DFT results

| Crystal | Symmetry | Case | Method | Result |
|---|---|---|---|---|
| LiYPdGe2 | I-4m2 | (101) slab | DFT-r2SCAN | surface energy per unit area 1.3 J/m² |
| Bi5S7 | C2/m | - | r2SCAN, for the best-conducting or the mean polarisation | first plasmon energy E_p (best-conducting or mean polarisation) 1.29 eV |